Simulation summary

Q: What does optB88-vdW give for tetragonal scheelite BVO (+1.5% (110) biaxial strain)?
A: The strain energy is 3.547 meV per atom and the mean in-plane normal stress in the tension-positive convention is 2.653 GPa.

Q: What does CAM-B3LYP give for tin dioxide in Pbca, #61 (+1.5% equibiaxial strain in (001), other strain components zero)?
A: The strain energy is 6.687 meV per atom and the mean in-plane normal stress in the tension-positive convention is 6.250 GPa.

Task: estimate the r2SCAN+rVV10 result for SeS in P1 (+3% biaxial strain in the (010) plane, other dimensions held) (remark: doubtful: it relaxed to a cell whose proportions differ from the given one's by over 8%).
Answer: strain energy 10.72 meV per atom and mean in-plane normal stress in the tension-positive convention 2.103 GPa

Task: estimate the PET-OMAD-S+D3(BJ) (machine-learned potential) result for Ag2InGaSe2Te2 in C2, #5 (+3% equibiaxial strain in (001), other strain components zero).
Answer: strain energy 16.92 meV per atom and mean in-plane normal stress in the tension-positive convention 3.050 GPa

Q: What does r2SCAN+D3(BJ)-ATM give for InGa7Se6S2 in P3m1 (+2% uniaxial strain along [11-20], other dimensions held)?
A: The strain energy is 2.960 meV per atom and the uniaxial stress (tension positive) is 1.887 GPa.

Q: What does SCAN+rVV10 give for GaAlN2 in R-3m, #166 (+2.25% axial strain in the [0001] direction)?
A: The strain energy is 8.458 meV per atom and the uniaxial stress (tension positive) is 14.30 GPa.

Q: What does DFT (r2SCAN) give for Cd3ZnSeTe3 in R3m, #160 (-2.25% equibiaxial strain in (10-10), other strain components zero)?
A: The strain energy is 10.94 meV per atom and the mean in-plane normal stress in the tension-positive convention is -2.561 GPa.

Q: What does DFT (r2SCAN) give for In3Ga2P3As2 in Imm2, #44 (+1% (001) biaxial strain)?
A: The strain energy is 1.545 meV per atom and the mean in-plane normal stress in the tension-positive convention is 0.999 GPa.

Q: What does DFT-PBEsol give for niobium diarsenide in C2/m, #12 (+1% (001) biaxial strain)?
A: The strain energy is 3.281 meV per atom and the mean in-plane normal stress in the tension-positive convention is 2.921 GPa.

Q: What does DFT (r2SCAN) give for germanium disulfide in I-42d, #122 (-1.5% (001) biaxial strain)?
A: The strain energy is 0.587 meV per atom and the mean in-plane normal stress in the tension-positive convention is -0.257 GPa.

Q: What does DFT (r2SCAN) give for CdZnSeTe in P3m1 (-3% biaxial strain in the (0001) plane)?
A: The strain energy is 14.94 meV per atom and the mean in-plane normal stress in the tension-positive convention is -2.885 GPa.

Task: estimate the PET-OMAD-S+D3(BJ) (machine-learned potential) result for 2H-WSe2 in P63/mmc (+2.4% shear strain between [11-20] and [1-100]).
Answer: strain energy 2.692 meV per atom and shear stress σ_s 1.909 GPa

Task: estimate the DFT (r2SCAN) result for Si6CSn2Ge3 in C2, #5 (-0.8% (001) biaxial strain).
Answer: strain energy 1.507 meV per atom and mean in-plane normal stress in the tension-positive convention -1.481 GPa

Task: estimate the DFT (LDA) result for Ba3PtO4 in I4/mmm, #139 (+1% equibiaxial strain in (001), other strain components zero).
Answer: strain energy 3.964 meV per atom and mean in-plane normal stress in the tension-positive convention 3.563 GPa

Q: What does DFT (r2SCAN) give for 2H-barium nickelate (-3% axial strain in the [0001] direction)?
A: The strain energy is 10.28 meV per atom and the uniaxial stress (tension positive) is -8.420 GPa.

Q: What does r2SCAN+SOC give for Fr2AsCl5 in I4mm, #107 (-0.75% (001) biaxial strain)?
A: The strain energy is 0.177 meV per atom and the mean in-plane normal stress in the tension-positive convention is -0.104 GPa.

Task: estimate the DFT (r2SCAN) result for zircon-type hafnium silicate (applied [110]–[001] shear of +3%).
Answer: strain energy 3.562 meV per atom and shear stress σ_s 3.584 GPa

Q: What does PET-OMAD-S (machine-learned potential) give for Pt2Mo-type MoNi2 (-4.5% equibiaxial strain in (001), other strain components zero)?
A: The strain energy is 96.97 meV per atom and the mean in-plane normal stress in the tension-positive convention is -32.77 GPa.

Task: estimate the DFT (r2SCAN) result for Mg4ZnO5 in I4/mmm (+1.2% biaxial strain in the (001) plane).
Answer: strain energy 2.514 meV per atom and mean in-plane normal stress in the tension-positive convention 3.709 GPa

Task: estimate the DFT-PBEsol result for Cs2AuAs in Cmcm, #63 (-0.75% (001) biaxial strain).
Answer: strain energy 0.466 meV per atom and mean in-plane normal stress in the tension-positive convention -0.288 GPa

Q: What does DFT (r2SCAN) give for SrSb2SnO6 in R3, #146 (+4.5% axial strain in the [0001] direction) (remark: doubtful)?
A: The strain energy is 6.417 meV per atom and the uniaxial stress (tension positive) is 2.539 GPa.

Q: What does CHGNet 0.3.0 (machine-learned potential) give for wurtzite cadmium telluride in P6_3mc, #186 (uniaxial strain ∥ [0001]: +1%, transverse dimensions constant)?
A: The strain energy is 0.444 meV per atom and the uniaxial stress (tension positive) is 0.401 GPa.

Task: estimate the r2SCAN50 result for tantalum arsenide in I4_1md, #109 (applied [001]–[110] shear of +1.5%).
Answer: strain energy -5.877 meV per atom and shear stress σ_s 0.352 GPa

Q: What does DFT (r2SCAN) give for Ir4P4Te3S in R3 (+3% biaxial strain in the (0001) plane, other dimensions held)?
A: The strain energy is 35.23 meV per atom and the mean in-plane normal stress in the tension-positive convention is 9.785 GPa.